## rhombohedral Sr$_2$BiSbO$_6$ (R$\bar{3}$, No. 148)
r²SCAN results
hole effective mass (harmonic mean over directions): 1.050 m0
median of the optical transition energies: 7.531 eV

## rhombohedral KScBi$_2$O$_6$ (R3, No. 146)
r²SCAN results
conduction-band effective mass: 0.37 m0

## cubic ZrRuCoAl (F$\bar{4}$3m, No. 216), on the lattice of ZrRuCoGa
PET-OMat-S (machine-learned potential) results
Hill-averaged shear modulus G$_H$: 86.35 GPa
Hill Young's modulus E$_H$: 222.5 GPa
elastic constant C$_{11}$: 297.7 GPa
elastic constant C$_{12}$: 114.3 GPa
elastic constant C$_{44}$: 82.96 GPa
VRH Poisson's ratio: 0.289

## monoclinic MnIrO$_4$ (P2/m, No. 10)
r²SCAN+rVV10 results
remark: doubtful
theoretical energy gap: 0.00 eV

## tetragonal ZnPbTe$_2$ (P4/mmm, No. 123)
optB88-vdW results
near-Fermi-level density of states (DOS, window half-width ≈ 0.2 eV): 0.311 states/eV per atom
mean Fermi speed: 4.869 10⁵ m/s
Hill-averaged shear modulus G$_H$: 22.66 GPa
Hill Young's modulus E$_H$: 58.59 GPa
elastic constant C$_{11}$: 79.23 GPa
elastic constant C$_{12}$: 47.44 GPa

## Cd5PbS3Se3 (P3m1), on the lattice of Cd5HgS3Se3
PBEsol results
conduction-band effective mass: 0.20 m0

## tetragonal MgZrCu (P4/nmm, No. 129)
PBEsol results
ΔH$_f$: -0.10 eV atom⁻¹

## monoclinic FeMnPtPd$_2$Ni$_3$ (Pm, No. 6)
PBEsol results
mean atomic volume: 12.7 Å^3/atom

## trigonal ZrAs$_2$O$_6$F$_2$ (P$\bar{3}$m1, No. 164)
GW (G0W0@HSE06) results
theoretical minimum direct band gap: 7.421 eV

## CuBiO2 (P21/m), -2.25% biaxial strain in the (001) plane, other dimensions held
PBEsol results
remark: doubtful
static relative permittivity: 23.5

## Sc2FeIn (P4/mmm)
r²SCAN results
near-Fermi-level density of states (DOS, window half-width ≈ 0.2 eV): 0.339 states/eV per atom
mean Fermi speed: 4.885 10⁵ m/s

## B20 CrGe (P213), +0.75% uniaxial strain along [111]
r²SCAN results
near-Fermi-level density of states (DOS, window half-width ≈ 0.2 eV): 0.523 states/eV per atom
spin polarization ratio near the Fermi energy: -45.32 %
highest spin moment of any atom: 2.123 Bohr magnetons